Ni₃RhAl₄ (No. 229); r²SCAN; energy of formation -0.8 eV per atom
MnI₂ (manganese diiodide), 2D sheet; PBE+D2 (remark: not the ground state; doubtful: it includes the strain energy of another functional's geometry); energy of formation -0.7 eV per atom
ordered IrGe₀.₂₅Si₀.₇₅ (No. 146); GGA-PBE; energy of formation -0.5 eV per atom
CsCl-type VRu; optB88-vdW; energy of formation -0.2 eV per atom
ordered WS₁.₂₅Se₀.₇₅ (No. 6), Pm order with 25% unlike pairs; MACE-MPA-0+D3(BJ) (machine-learned potential); energy of formation -0.8 eV per atom
Eu₂ErTaO₆ (No. 225); PBE+U; energy of formation -3.5 eV per atom
ZnCdAsCl (P-6m2); PW91; energy of formation -0.3 eV per atom
PbCd₅Se₅Te (No. 8); GGA-PBEsol; energy of formation -0.5 eV per atom
HfGe₂SiO₈ (No. 12); vdW-DF-C09 (remark: doubtful: it includes the strain energy of another functional's geometry); energy of formation -2.5 eV per atom
AgP₂VSe₆ (No. 5); rev-vdW-DF2; energy of formation -0.2 eV per atom
ordered Ta₀.₅Nb₀.₅P (No. 7); GGA-PBEsol; energy of formation -1.1 eV per atom
rutile tantalum(IV) oxide (No. 136); r²SCAN; energy of formation -2.8 eV per atom